Calculated properties

## FeCo3Pd [P-1], P-1 atomic arrangement with 75% mixed pairs
PBEsol+DMFT results
largest lasting moment of a d shell in the paramagnet: 2.270 μB
largest instantaneous moment of a d shell: 2.617 μB

## Co2Pt2NiAl [C2/m], +3% uniaxial deformation along [001]
PBEsol+DMFT results
largest lasting moment of a d shell in the paramagnet: 1.076 μB
largest instantaneous moment of a d shell: 1.681 μB
mass enhancement of the quasiparticles: 2.511

## Mn7Al2 [P-3m1]
PBEsol+DMFT results
largest lasting moment of a d shell in the paramagnet: 2.070 μB
largest instantaneous moment of a d shell: 2.665 μB

## Fe2Pd3Pt2Ni [Pmm2]
PBEsol+DMFT results
largest lasting moment of a d shell in the paramagnet: 2.732 μB
largest instantaneous moment of a d shell: 2.892 μB

## NiCr2S4 [Fd-3m], in the unit cell of NiRh2S4
PBEsol+DMFT results
largest lasting moment of a d shell in the paramagnet: 2.757 μB
largest instantaneous moment of a d shell: 3.089 μB

## Fe2CoNiGe8 [Immm], +1.6% biaxial strain in the (010) plane
PBEsol+DMFT results
largest lasting moment of a d shell in the paramagnet: 0.527 μB
largest instantaneous moment of a d shell: 1.712 μB
mass enhancement of the quasiparticles: 1.679

## Ta2W9Mo [P-3m1]
PBEsol+DMFT results
largest lasting moment of a d shell in the paramagnet: 0.050 μB
largest instantaneous moment of a d shell: 1.710 μB
mass enhancement of the quasiparticles: 1.006

## TaWCo6 [Pmm2], +2% (001) biaxial strain
PBEsol+DMFT results
largest lasting moment of a d shell in the paramagnet: 0.413 μB
largest instantaneous moment of a d shell: 1.485 μB
mass enhancement of the quasiparticles: 1.587

## Co2GaGe [Fm-3m], +0.75% uniaxial deformation along [111]
PBEsol+DMFT results
largest lasting moment of a d shell in the paramagnet: 0.348 μB
largest instantaneous moment of a d shell: 1.372 μB
mass enhancement of the quasiparticles: 1.649

## TaMnNiRh [I-4m2], in the unit cell of TaMnIrRh
PBEsol+DMFT results
largest lasting moment of a d shell in the paramagnet: 3.195 μB
largest instantaneous moment of a d shell: 3.435 μB

## MnGeO2 [P4/nmm]
PBEsol+DMFT results
largest lasting moment of a d shell in the paramagnet: 4.781 μB
largest instantaneous moment of a d shell: 4.804 μB

## Co3Pt3Cu [Cm], shear strain of +4.5% between the [001] and [010] directions
PBEsol+DMFT results
largest lasting moment of a d shell in the paramagnet: 1.331 μB
largest instantaneous moment of a d shell: 1.791 μB
mass enhancement of the quasiparticles: 2.895

## MnCoPtAl [F-43m], +1% biaxial strain in the (110) plane
PBEsol+DMFT results
largest lasting moment of a d shell in the paramagnet: 3.655 μB
largest instantaneous moment of a d shell: 3.793 μB

## MnIr2Al [P4/mmm]
PBEsol+DMFT results
largest lasting moment of a d shell in the paramagnet: 3.480 μB
largest instantaneous moment of a d shell: 3.660 μB

## FeIr3 [P6_3/mmc], in the unit cell of WIr3
PBEsol+DMFT results
largest lasting moment of a d shell in the paramagnet: 1.604 μB
largest instantaneous moment of a d shell: 2.353 μB
mass enhancement of the quasiparticles: 1.964

## Ni2SnSb [P-6m2], +2.25% (11-20) biaxial strain
PBEsol+DMFT results
largest lasting moment of a d shell in the paramagnet: 0.058 μB
largest instantaneous moment of a d shell: 0.964 μB
mass enhancement of the quasiparticles: 1.245

## NbTiMoCo [P4mm], in the unit cell of HfTiMoCo
PBEsol+DMFT results
largest lasting moment of a d shell in the paramagnet: 0.321 μB
largest instantaneous moment of a d shell: 1.736 μB
mass enhancement of the quasiparticles: 1.325

## Fe3Zn [Fm-3m]
PBEsol+DMFT results
largest lasting moment of a d shell in the paramagnet: 2.162 μB
largest instantaneous moment of a d shell: 2.501 μB

## Fe13Ga3 [Amm2], external pressure of 5 GPa
PBEsol+DMFT results
largest lasting moment of a d shell in the paramagnet: 2.250 μB
largest instantaneous moment of a d shell: 2.562 μB

## V5S4Se6 [P3m1], -3.6% uniaxial deformation along [1-100]
PBEsol+DMFT results
largest lasting moment of a d shell in the paramagnet: 0.461 μB
largest instantaneous moment of a d shell: 1.881 μB
mass enhancement of the quasiparticles: 1.431

## Ba2CaRuSe6 [I4/m]
PBEsol+DMFT results
largest lasting moment of a d shell in the paramagnet: 0.303 μB
largest instantaneous moment of a d shell: 1.310 μB

## MgTaCo4Ga2 [P4/mmm], uniaxial [110] strain of +2.25%, laterally clamped
PBEsol+DMFT results
largest lasting moment of a d shell in the paramagnet: 0.294 μB
largest instantaneous moment of a d shell: 1.407 μB
mass enhancement of the quasiparticles: 1.609

## MnLi2SiTe4 [I-42m]
PBEsol+DMFT results
largest lasting moment of a d shell in the paramagnet: 4.779 μB
largest instantaneous moment of a d shell: 4.803 μB

## CoAg5 [Cmmm]
PBEsol+DMFT results
remark: not the ground state
largest lasting moment of a d shell in the paramagnet: 1.880 μB
largest instantaneous moment of a d shell: 1.954 μB

## V8CrW3 [C2/m]
PBEsol+DMFT results
largest lasting moment of a d shell in the paramagnet: 0.240 μB
largest instantaneous moment of a d shell: 1.946 μB
mass enhancement of the quasiparticles: 1.252

## PdNi2Sn [P4/mmm]
PBEsol+DMFT results
largest lasting moment of a d shell in the paramagnet: 0.117 μB
largest instantaneous moment of a d shell: 0.984 μB
mass enhancement of the quasiparticles: 1.614

## Ba2LaRuO6 [R-3]
PBEsol+DMFT results
largest lasting moment of a d shell in the paramagnet: 2.389 μB
largest instantaneous moment of a d shell: 2.700 μB

## Ba2RuFeO6 [P4/mmm], P4/mmm atomic arrangement with 33% mixed pairs
PBEsol+DMFT results
largest lasting moment of a d shell in the paramagnet: 4.162 μB
largest instantaneous moment of a d shell: 4.264 μB

## HfCr3Al2C2 [P3m1]
PBEsol+DMFT results
largest lasting moment of a d shell in the paramagnet: 0.537 μB
largest instantaneous moment of a d shell: 1.994 μB
mass enhancement of the quasiparticles: 1.391

## CrAu2 [I4/mmm]
PBEsol+DMFT results
largest lasting moment of a d shell in the paramagnet: 4.259 μB
largest instantaneous moment of a d shell: 4.356 μB

## CaCo5 [P6/mmm]
PBEsol+DMFT results
largest lasting moment of a d shell in the paramagnet: 0.934 μB
largest instantaneous moment of a d shell: 1.598 μB
mass enhancement of the quasiparticles: 2.644

## CrHgO2 [R-3m]
PBEsol+DMFT results
largest lasting moment of a d shell in the paramagnet: 2.688 μB
largest instantaneous moment of a d shell: 2.910 μB